First-principles data

With r²SCAN, we obtain for Rh2CoSb (space group I4/mmm, no. 139) a volume per atom of 15 Å³/atom.
With r²SCAN, we obtain for Y2SnSe4 (space group C2/m) a directional harmonic mean hole mass ⟨1/mh*⟩⁻¹ of 0.553 m_e.
Calculations on Ta2CrIr (space group P4/mmm, no. 123) (under biaxial strain of -2.4% in the (001) plane) with PBEsol yield a volume per atom of 15 Å³/atom.
Calculations on Nb6NiPt (space group Pm-3, no. 200) with MS1 yield a ΔHf of -0.3 eV per atom.
Calculations on Ba3La (space group Cmmm, no. 65) (cell parameters taken from Ba3Sr) with PBEsol (remark: without LO-TO splitting) yield a maximum zone-center phonon frequency (no LO-TO splitting) of 70 cm⁻¹.
With r²SCAN, we obtain for BaIn2PbO6 (space group R-3, no. 148) an electron effective mass of 0.37 m_e.
With PBEsol, we obtain for Cs2RbAlF6 (space group Fm-3m, no. 225) a low-frequency dielectric constant of 9.
Calculations on VW3CN3 (space group P-6m2, no. 187) with r²SCAN yield a volume per atom of 10 Å³/atom.